According to LDA, ThMn2Si2 (I4/mmm) (uud state) has a net magnetic moment μ of 0.22 μ_B/atom.

At the r2SCAN level, Hf2Te (C2/m) ((001)-plane biaxial strain: +2%) shows a longest Hf–neighbour distance in the first coordination sphere of 3.827 Å and an εzz (z normal to the (001) plane) of -1.428 %.